DFT results

## CrGeMoO6 (P42nm)
r2SCAN+U results
ab-plane hole mass: 1.9 mₑ

## Er2GeCl2 (P-3m1)
r2SCAN+rVV10 results
ab-plane hole mass: 0.64 mₑ
hole mass parallel to the c-axis: 18 mₑ

## Sn2CaCs3Br9 (P-3m1)
r2SCAN+rVV10 results
ab-plane hole mass: 0.65 mₑ
hole mass parallel to the c-axis: 0.44 mₑ

## MnCeK2O4 (P2/m)
r2SCAN+U results
hole effective mass at 3° from [10−1]: 3.4 mₑ
b-axis hole mass m_h,b: 7.4 mₑ
hole effective mass at 10° from [101]: 17 mₑ

## PuAgBaO5 (C2/c)
r²SCAN results
hole effective mass at 7° from [101]: 2.6 mₑ
b-axis hole mass m_h,b: 5.6 mₑ
hole effective mass at 9° from [10−1]: 6.2 mₑ

## C7H8O5 (C2/c)
r2SCAN+rVV10 results
hole effective mass along the a axis: 4.2 mₑ
b-axis hole mass m_h,b: 12 mₑ
effective mass of holes along c*: 21 mₑ

## TiLuO3Cl (C2/m)
r²SCAN results
hole effective mass at 4° from [10−1]: 1.4 mₑ
b-axis hole mass m_h,b: 3.5 mₑ
hole effective mass at 2° from [101]: 3.7 mₑ

## V2AlAcO8 (P-3m1)
r²SCAN results
ab-plane hole mass: 1.4 mₑ